The recoil ejection of SH from the surface of Ge(100)-(2×1), with one SH and one H on each dimer, and every SH on the same side of the row (kick along the outward normal to the group SH as a whole, which has 1 S-Ge bond to the surface and whose S lies 0.23 Å below the highest atom, 1.28 nm² cell at 0 K, one trajectory after a recoil of 3.325 eV) was studied in r2SCAN molecular dynamics, where its maximum restoring force on SH equals 1.94 eV/Å, its height gain of the SH at peak restoring force equals 0.630 angstrom, its θ of ejected SH (from the normal, on clearing the surface) equals 21 °, its in-plane centre-of-mass kinetic energy of the SH group as it comes free equals 0.04 eV, its internal kinetic energy of SH at the moment of escape equals 0.00 eV and its substrate kinetic energy as SH escapes from the surface equals 0.12 eV.